Computed values

AgZnTe2 [Fdd2]
functional: DFT-LDA
density of states within about 0.4 eV of the Fermi level: 0.574 states/eV per atom

Ta2W3Ti2 [R-3m]
functional: DFT (PBEsol)
formation energy: -0.01 eV/atom

Al5PAs4 [R-3m], +1.2% uniaxial strain along [0001]
functional: DFT (PBEsol)
density of states within about 0.2 eV of the Fermi level: 0.353 states/eV per atom
energy relative to the unstrained cell: 0.582 meV/atom
uniaxial stress, positive in tension: 0.875 GPa

C4Cl6 [C2/m], at 3 GPa
functional: DFT-LDA
hole mass (harmonic mean over directions): 1.502 m_e

Ta2NbIr3Al3 [Amm2]
functional: SCAN
theoretical band gap: 0.00 eV

MgCdZn5O7 [R3m], at 10 GPa
functional: PET-MAD-S 1.6 (machine-learned potential)
volume: 11.6 Å³/atom

MnCo3Pd2Ni2 [P-4m2]
functional: DFT-LDA
orbital moment of the most magnetic element: 0.019 μB
Poisson's ratio (Hill average): 0.303
longitudinal speed of sound in a polycrystal: 5.841 km/s
transverse speed of sound in a polycrystal: 3.107 km/s
elastic Debye temperature: 458.8 K

LaCoPb [P4/nmm]
functional: r2SCAN meta-GGA
remark: doubtful
volume: 26.0 Å³/atom

LaEuAg2Cu2Ge4 [C222], on the lattice of SrEuAg2Cu2Ge4
functional: HSE06 hybrid DFT
magnetic moment: 0.70 μB/atom

MnAl [Pm-3m], +0.75% uniaxial strain along [111]
functional: HSE06 hybrid DFT
density of states within about 0.2 eV of the Fermi level: 0.316 states/eV per atom
spin polarisation near the Fermi level: -34.61 %
largest spin moment on one atom: 3.463 μB
measured: unstrained MnAl (τ, P4/mmm): ordered moment = 1.94 μB (for Mn)

KAsSe3 [Immm]
functional: MACE-MPA-0 (machine-learned potential)
remark: doubtful: it relaxed to a cell whose proportions differ from the given one's by over 8%
formation energy: -0.43 eV/atom

Fe2Si [P-3m1], +0.5% biaxial strain in the (0001) plane
functional: DFT-LDA
magnetic moment: 0.64 μB/atom

paraelectric LiTaO3
functional: HSE06+BSE
binding energy of the lowest direct exciton: 0.494 eV
refractive index at 589 nm with excitons: 2.304
measured: LiTaO3 (R3c): refractive index = 2.14 (single crystal)

Zr6FeBi2 [P-62m]
functional: SevenNet-0 (machine-learned potential)
remark: without LO-TO splitting
highest zone-center phonon: 177 cm-1

HfGeO4 [Cmmm], -3.6% biaxial strain in the (100) plane, other dimensions held
functional: r2SCAN meta-GGA
median energy of the optical transitions: 11.14 eV
energy relative to the unstrained cell: 60.90 meV/atom
mean in-plane stress, positive in tension: -26.76 GPa

TaW3Mo4Ru4Pt4 [Immm], -4.5% biaxial strain in the (001) plane
functional: PET-OMat-S (machine-learned potential)
volume: 14.5 Å³/atom

Y2ScInN4 [I-4m2]
functional: HSE06 hybrid DFT
onset of strong absorption (10 per μm): 2.719 eV
reflectance at 589 nm: 25.67 %
refractive index at 589 nm: 3.054
extinction coefficient at 589 nm: 0.036
refractive index at 193 nm: 2.302
extinction coefficient at 193 nm: 1.558

C6H3Cl2NO2 [P21/m]
functional: r²SCAN+D3(BJ)
shortest distance from O to its first shell of neighbours: 1.225 Å
longest distance from O to its first shell of neighbours: 1.225 Å

CuSn2Sb3 [Cm], +1% biaxial strain in the (001) plane
functional: SCAN+rVV10
density of states within about 0.4 eV of the Fermi level: 0.230 states/eV per atom

TiTa2Cu [P4mm]
functional: PET-OMat-S (machine-learned potential)
shear modulus (Hill average): 38.77 GPa
Young's modulus (Hill average): 106.9 GPa
elastic constant C11: 177.8 GPa
elastic constant C12: 160.6 GPa
elastic constant C13: 114.2 GPa
elastic constant C33: 191.3 GPa

Sr2AlNbO6 [Fm-3m], +3% biaxial strain in the (001) plane
functional: M06-2X
theoretical band gap: 7.77 eV

VNiSi [P-62m]
functional: PBEsol+SOC
remark: not the ground state
theoretical band gap: 0.00 eV

MnFe5GeGa [Amm2], +1% uniaxial strain along [010]
functional: DFT (PBEsol)
longest distance from Fe to its first shell of neighbours: 2.660 Å
mean transverse strain: -0.324 %

SrLi4Ge3 [P4/mmm]
functional: DFT (PBEsol)
formation energy: -0.31 eV/atom

PbZrF6 [Cmme]
functional: r2SCAN meta-GGA
lattice constant a: 7.537 Å
lattice constant b: 11.24 Å
lattice constant c: 5.319 Å
density: 6.080 g/cm³
mean distance to the nearest neighbour: 2.137 Å
measured: density = 5.9 g/cm³

TiCo7 [P-6m2], +1.5% biaxial strain in the (0001) plane
functional: SevenNet-0 (machine-learned potential)
energy relative to the unstrained cell: 5.092 meV/atom
mean in-plane stress, positive in tension: 4.685 GPa

SnSc2Se2Te2 [P1]
functional: LC-ωPBE
remark: doubtful: it includes the strain energy of another functional's geometry
energy relative to the Imm2 order: -5.116 meV/atom

CuVF6 [R-3]
functional: PBEsol+U
volume: 12.2 Å³/atom

Ca2Ta2O7 [Fd-3m], -1% uniaxial strain along [110]
functional: MVS
theoretical smallest direct gap: 3.015 eV

BaCa2MgSnSiO8 [P3]
functional: HSE06 hybrid DFT
theoretical smallest direct gap: 5.018 eV

C6H16B2Cl4N2 [P-1], +3% biaxial strain in the (001) plane
functional: rVV10
theoretical smallest direct gap: 5.743 eV

ScU3Cu8Si8 [I4mm], +3% biaxial strain in the (001) plane
functional: DFT (PBEsol)
magnetic moment: 0.31 μB/atom